Task: estimate the HSE06 result for Al on C's site in 4H-SiC (P63mc) (in its lowest form at each charge) (remark: the same atoms are lower as another defect; not checked against measurements).
Answer: hydrostatic strain-induced shift in formation energy for charge state q = 0 at ΔV/V = -1.5% 400 meV, hydrostatic strain-induced shift in formation energy for charge state q = 0 at ΔV/V = +1.5% -393 meV, formation enthalpy change of the defect in charge state 0 with -2% equibiaxial strain in the (001) plane 822 meV, formation enthalpy change of the defect in charge state 0 with +2% equibiaxial strain in the (001) plane -851 meV and ΔE_form (+1% strain, uniaxial stress ∥ [100], q = 0, most stable orientation) -223 meV

Q: What does PBEsol give for molybdenum substituting for aluminum in CsCl-type nickel monoaluminide (remark: not checked against measurements)?
A: The hydrostatic strain-induced shift in formation energy at ΔV/V = -1.5% is 71 meV, the hydrostatic strain-induced shift in formation energy at ΔV/V = +1.5% is -66 meV, the formation energy relative to the unstrained crystal at -2% biaxial strain in the (001) plane is 48 meV, the formation energy relative to the unstrained crystal at +2% biaxial strain in the (001) plane is -76 meV, the ΔE^f (σ ∥ [100], ε = -1%) is 9 meV and the ΔE^f (σ ∥ [100], ε = +1%) is -10 meV.

Task: estimate the HSE06 result for interstitial oxygen in low quartz (silicon(IV) oxide) (most stable geometry for each charge state) (remark: not checked against measurements).
Answer: hydrostatic strain-induced shift in formation energy for charge state q = 0 at ΔV/V = -1.5% 50 meV, hydrostatic strain-induced shift in formation energy for charge state q = 0 at ΔV/V = +1.5% -46 meV, formation enthalpy change of the defect in charge state 0 with -2% equibiaxial strain in the (001) plane 71 meV, formation enthalpy change of the defect in charge state 0 with +2% equibiaxial strain in the (001) plane -62 meV, ΔE_form (-1% strain, uniaxial stress ∥ [100], q = 0, most stable orientation) 12 meV and ΔE_form (+1% strain, uniaxial stress ∥ [100], q = 0, most stable orientation) -21 meV

Q: What does HSE06 give for the aluminum–fluorine complex (Al_Hf–F_O) in monoclinic hafnium(IV) oxide (No. 14) (most stable geometry for each charge state) (remark: not checked against measurements)?
A: The hydrostatic strain-induced shift in formation energy for charge state q = 0 at ΔV/V = -1.5% is -58 meV, the hydrostatic strain-induced shift in formation energy for charge state q = 0 at ΔV/V = +1.5% is 52 meV, the formation enthalpy change of the defect in charge state 0 with -2% equibiaxial strain in the (001) plane is -333 meV, the formation enthalpy change of the defect in charge state 0 with +2% equibiaxial strain in the (001) plane is 178 meV, the ΔE^f (q = 0, σ ∥ [100], ε = -1%) is -18 meV and the ΔE^f (q = 0, σ ∥ [100], ε = +1%) is 19 meV.

Q: What does HSE06 give for P on N's site in wurtzite GaN (P63mc) (in its lowest form at each charge) (remark: not checked against measurements)?
A: The hydrostatic strain-induced shift in formation energy for charge state q = 0 at ΔV/V = -1.5% is 274 meV, the hydrostatic strain-induced shift in formation energy for charge state q = 0 at ΔV/V = +1.5% is -266 meV, the formation enthalpy change of the defect in charge state 0 with -2% equibiaxial strain in the (001) plane is 540 meV, the formation enthalpy change of the defect in charge state 0 with +2% equibiaxial strain in the (001) plane is -513 meV, the ΔE_form (-1% strain, uniaxial stress ∥ [100], q = 0, most stable orientation) is 89 meV and the ΔE_form (+1% strain, uniaxial stress ∥ [100], q = 0, most stable orientation) is -90 meV.

Task: estimate the HSE06 result for a vacancy of N in wurtzite AlN (P63mc) (in its lowest form at each charge) (remark: the spin is unsure; not checked against measurements).
Answer: formation energy relative to the unstrained crystal at -1.5% hydrostatic volume strain, charge -1, Fermi energy at the valence band edge 21 meV, formation energy relative to the unstrained crystal at +1.5% hydrostatic volume strain, charge -1, Fermi energy at the valence band edge -32 meV, E_form(ε_biax = -2%) − E_form(ε_biax = 0), (001) plane, q = -1, EF = EV 3 meV, E_form(ε_biax = +2%) − E_form(ε_biax = 0), (001) plane, q = -1, EF = EV -250 meV, change in defect formation energy at -1% strain under uniaxial stress along [100] for charge state -1, most favorable orientation, Fermi level at the VBM -31 meV and change in defect formation energy at +1% strain under uniaxial stress along [100] for charge state -1, most favorable orientation, Fermi level at the VBM -68 meV

Q: What does HSE06 give for Na on Al's site in alpha-Al2O3 (R-3c) (in its lowest form at each charge) (remark: the supercell may bias an open shell's anisotropy; not checked against measurements)?
A: The formation energy relative to the unstrained crystal at -1.5% hydrostatic volume strain, charge -1, Fermi energy at the valence band edge is 227 meV, the formation energy relative to the unstrained crystal at +1.5% hydrostatic volume strain, charge -1, Fermi energy at the valence band edge is -229 meV, the E_form(ε_biax = -2%) − E_form(ε_biax = 0), (001) plane, q = -1, EF = EV is 384 meV, the E_form(ε_biax = +2%) − E_form(ε_biax = 0), (001) plane, q = -1, EF = EV is -651 meV, the change in defect formation energy at -1% strain under uniaxial stress along [100] for charge state -1, most favorable orientation, Fermi level at the VBM is 47 meV and the change in defect formation energy at +1% strain under uniaxial stress along [100] for charge state -1, most favorable orientation, Fermi level at the VBM is -145 meV.

Task: estimate the HSE06 result for a vacant oxygen site in cassiterite (tin(IV) oxide) (most stable geometry for each charge state) (remark: not checked against measurements).
Answer: hydrostatic strain-induced shift in formation energy for charge state q = 0 at ΔV/V = -1.5% 4 meV, hydrostatic strain-induced shift in formation energy for charge state q = 0 at ΔV/V = +1.5% -34 meV, formation enthalpy change of the defect in charge state 0 with -2% equibiaxial strain in the (001) plane -55 meV, formation enthalpy change of the defect in charge state 0 with +2% equibiaxial strain in the (001) plane -165 meV, ΔE^f (q = 0, σ ∥ [100], ε = -1%) 4 meV and ΔE^f (q = 0, σ ∥ [100], ε = +1%) -9 meV

Task: estimate the HSE06 result for a substitutional chromium dopant in diamond cubic elemental silicon (No. 227) (most stable geometry for each charge state).
Answer: formation energy relative to the unstrained crystal at -1.5% hydrostatic volume strain, charge -1, Fermi energy at the valence band edge 39 meV, formation energy relative to the unstrained crystal at +1.5% hydrostatic volume strain, charge -1, Fermi energy at the valence band edge -43 meV, strain-induced change in formation energy of the defect in charge state -1 with the Fermi level at the valence band maximum, most favourable orientation, (001) biaxial strain of -2% -182 meV, strain-induced change in formation energy of the defect in charge state -1 with the Fermi level at the valence band maximum, most favourable orientation, (001) biaxial strain of +2% -346 meV, change in defect formation energy at -1% strain under uniaxial stress along [110] for charge state -1, most favorable orientation, Fermi level at the VBM -93 meV and change in defect formation energy at +1% strain under uniaxial stress along [110] for charge state -1, most favorable orientation, Fermi level at the VBM -128 meV

Q: What does HSE06 give for magnesium substituting for gallium in monoclinic gallium sesquioxide (most stable geometry for each charge state) (remark: the supercell may bias an open shell's anisotropy; not checked against measurements)?
A: The hydrostatic strain-induced shift in formation energy for charge state q = 0 at ΔV/V = -1.5% is 67 meV, the hydrostatic strain-induced shift in formation energy for charge state q = 0 at ΔV/V = +1.5% is -70 meV, the formation enthalpy change of the defect in charge state 0 with -2% equibiaxial strain in the (001) plane is 113 meV, the formation enthalpy change of the defect in charge state 0 with +2% equibiaxial strain in the (001) plane is -133 meV, the ΔE^f (q = 0, σ ∥ [100], ε = -1%) is 14 meV and the ΔE^f (q = 0, σ ∥ [100], ε = +1%) is -13 meV.

Q: What does HSE06 give for the oxygen–vacancy complex (O_N–Va_B) in cubic boron nitride (most stable geometry for each charge state) (remark: not checked against measurements)?
A: The formation energy relative to the unstrained crystal at -1.5% hydrostatic volume strain, charge -1, Fermi energy at the valence band edge is 37 meV, the formation energy relative to the unstrained crystal at +1.5% hydrostatic volume strain, charge -1, Fermi energy at the valence band edge is -48 meV, the strain-induced change in formation energy of the defect in charge state -1 with the Fermi level at the valence band maximum, most favourable orientation, (001) biaxial strain of +2% is -381 meV, the change in defect formation energy at -1% strain under uniaxial stress along [110] for charge state -1, most favorable orientation, Fermi level at the VBM is -88 meV and the change in defect formation energy at +1% strain under uniaxial stress along [110] for charge state -1, most favorable orientation, Fermi level at the VBM is -110 meV.